layered hexagonal GaN doped with 8.33 cat% La, held flat, clamped to the wurtzite phase's (0001) plane at +3% biaxial strain, one quasi-random Ga44La4N48 cell
functional: r2SCAN+rVV10
average QTAIM atomic charge of Ga: 1.67 e
average QTAIM atomic charge of La: 1.84 e
average QTAIM atomic charge of N: -1.69 e

non-crystalline In–Ga–Zn oxide with [In]:[Ga]:[Zn] = 2:3:1, Ga atom (neighbours O at 1.78, 1.82 and 1.91 Å; nearest metal In at 3.09 Å; 1.77 Å from the defect) at an O vacancy (charge +1; the missing O was bonded to 2 In and 1 Ga; nearest metals In at 1.7 Å, Ga at 1.8 Å, In at 2.5 Å, Ga at 2.9 Å and Zn at 3.0 Å)
functional: LAK on r2SCAN geometries
remark: not checked against measurements; a learned potential made the glass; the isotropic part lacks core polarization; this form is never the stable one in HSE06
⁶⁹Ga isotropic hyperfine coupling constant: 697 MHz
⁶⁹Ga principal HFCC (smallest in magnitude): 641 MHz
⁶⁹Ga hyperfine principal value (intermediate in magnitude): 646 MHz
principal ⁶⁹Ga hyperfine coupling constant of largest magnitude: 805 MHz

gas-phase dipolar dissociation e⁻ + Mn(CO)2 → Mn(CO)⁻ + CO⁺ + e⁻
functional: PBE0-D3(BJ)//ωB97X-D3(BJ)
remark: not checked against measurements
0 K thermochemical limit for the reaction: 14.50 eV

Mg-doped wurtzite ZnO with Mg on 33.3% of cation sites, (0001) film at -1% biaxial strain, one quasi-random Zn32Mg16O48 cell, lowest unconstrained path found for polarization reversal in 48 formula units
functional: DFT (PBEsol)
remark: not checked against measurements
barrier height for polarization switching: 56.8 meV per formula unit

amorphous HfO2 with 6.7×10¹⁴ OH/cm², inhibitor layer of trimethoxy(phenyl)silane (bound by SiPh(OMe)3 + H* → SiC8H11O2* + CH4O), 1.19 nm² cell
functional: rev-vdW-DF2//r2SCAN+rVV10
remark: r2SCAN+rVV10 missed its lab check on layers' densities and losses; one patch of a glass that a learned potential made; sensitive to the site
ΔE per molecule added, θ = 0 → 0.8 nm⁻²: -1.01 eV
ΔE per molecule added, θ = 0.8 → 1.7 nm⁻²: -0.84 eV
ΔE per molecule added, θ = 1.7 → 2.5 nm⁻²: -0.36 eV
ΔE per molecule added, θ = 2.5 → 3.3 nm⁻²: 0.91 eV

Al2SiO5-on-GaN heterostructure with (0001) substrate orientation, model's 3 Al atoms bonded to three O and one N in the amorphous Al2SiO5 in a stack
functional: PBEsol on HSE06 geometries
remark: atoms' shifts narrowly missed their lab check; one small model of the interface; the frozen core made Al's shifts 12% off in test molecules
mean initial-state Al 2p core-level shift (CLS), referenced to the average BE inside the a-Al2SiO5: -0.72 eV
lowest initial-state shift ΔEB of the Al 2p level relative to its mean in the interior of the amorphous Al2SiO5: -1.08 eV
maximum Al 2p binding-energy shift in the initial-state approximation, referenced to the mean in the amorphous Al2SiO5 interior: -0.53 eV

gaseous TaF4(NH2), name: amidotetrafluorotantalum
functional: ωB97X-D3(BJ)
shortest center-to-ligand Ta-F distance: 1.869 angstrom
largest Ta–F separation between centre and ligand: 1.885 angstrom
Ta–N distance: 1.951 angstrom
minimum bond angle θ(F–Ta–F): 91 deg
maximum bond angle θ(F-Ta-F): 174 deg
minimum F-Ta-N angle: 87 deg

H-covered Si(111), reaction H* + H* → H2(g) (recombinative desorption) at two neighbouring top atoms (Ge-H and Ge-H), 1.15 nm² cell
functional: transition-state theory on rev-vdW-DF2//r2SCAN+rVV10
remark: r2SCAN+rVV10 missed its lab check on barriers
common logarithm of the reaction rate constant over the barrier (s⁻¹) at T = 400 °C: 2.5
common logarithm of the reaction rate constant over the barrier (s⁻¹) at T = 600 °C: 5.1
common logarithm of the reaction rate constant over the barrier (s⁻¹) at T = 800 °C: 6.8
common logarithm of the reaction rate constant over the barrier (s⁻¹) at T = 1000 °C: 8.0

VSi2 (P6222), H migration by the interstitial mechanism, no tunneling, in the fastest direction, along [001], under 1 bar of H2, as if the solution stayed dilute and no compound formed
functional: r2SCAN+rVV10 + harmonic transition-state theory on rescaled r2SCAN geometries and vibrations
remark: not checked against measurements
log₁₀ of the permeability Φ (atoms m⁻¹ s⁻¹) at 100 °C: 0.7
log₁₀ of the permeability Φ (atoms m⁻¹ s⁻¹) at 400 °C: 8.8
log₁₀ of the permeability Φ (atoms m⁻¹ s⁻¹) at 800 °C: 12.6

non-crystalline In–Ga–Zn oxide with [In]:[Ga]:[Zn] = 2:2:1, Ga atom (bonded to 4 O; 3.93 Å from the defect) at interstitial H (charge +1; as a hydroxyl; nearest metals Ga at 2.5 Å, Zn at 2.6 Å, In at 2.8 Å, In at 2.8 Å and In at 3.0 Å)
functional: HSE06 on r2SCAN geometries
remark: such values missed their lab check; a learned potential made the glass
nuclear quadrupole coupling constant C_Q of ⁷¹Ga: -15.1 MHz

Cu + Hf system (two neutral atoms in free space), lowest electronic state found, classical scattering by the repulsive part of the potential, Cu striking Hf at rest, by laboratory energy
functional: scalar-relativistic r2SCAN
remark: not checked against measurements
nuclear stopping power per unit atomic number density at 136 eV: 215 eV Å²
nuclear stopping power per unit atomic number density at 407 eV: 420 eV Å²
nuclear stopping power per unit atomic number density at 1356 eV: 820 eV Å²
nuclear stopping power per unit atomic number density at 4068 eV: 1390 eV Å²

amorphous InGaZnO4 of low density (4.75 g/cm³), O atom (bonded to 2 In, 1 Ga and 1 Zn; 2.84 Å from the defect) at an O vacancy holding one H (charge +1; as H on metal; the missing O was bonded to 2 In, 1 Ga and 1 Zn; nearest metals Zn at 2.1 Å, Ga at 2.2 Å, In at 2.6 Å, In at 2.7 Å and Ga at 3.3 Å)
functional: r2SCAN meta-GGA
remark: such values missed their lab check; a learned potential made the glass
¹⁷O quadrupole coupling constant (C_Q): 3.03 MHz
electric field gradient asymmetry parameter: 0.43